DFT results

Crystal, Case, Method, Remark, Reaction threshold energy from thermochemistry at 0 K [eV]
C2F5⁻ formation through loss of neutral CH2OH in DEA to gaseous C2F5CH2OH, "parent molecule: 2,2,3,3,3-pentafluoro-1-propanol", r²SCAN-D4//ωB97X-D3(BJ), not checked against measurements, 1.94
gas-phase ion-pair formation e⁻ + SeCl(NEtMe) → SeCl⁻ + NEtMe⁺ (rearranged) + e⁻, -, ωB97M-V//ωB97X-D3(BJ), not checked against measurements, 5.07